Co4B3 (C2/c), at 10 GPa by rev-vdW-DF2 => spin polarisation in the vicinity of the Fermi level -3.58 %, maximum site-projected spin moment 0.047 μB